First-principles data

LDA run on Sn₃Se₄Te₂ (space group P3̄m1, no. 164), +1.6% [112̄0] uniaxial strain (remark: doubtful: it relaxed to a cell whose proportions differ from the given one's by over 8%) finished: V/N = 26.2 Å³/atom
r²SCAN run on Nb₃Mo (space group C2/m, no. 12) finished: DOS within ~0.4 eV of E_F = 0.963 states/eV per atom, maximum zone-centre phonon frequency ω_max of the modelled cell = 236.3 1/cm